Computed values

PbGe11 in P3m1, no. 156 was studied in PET-OMAD-S (machine-learned potential), where its bulk modulus B equals 57 GPa.